DFT results

formula	space group	theory	remark	shortest Br-Zr distance [Å]	shortest Zr-Zr distance [Å]
ZrBr2	R-3	rev-vdW-DF2	has imaginary modes; open d shells are described poorly without a U	2.668	3.175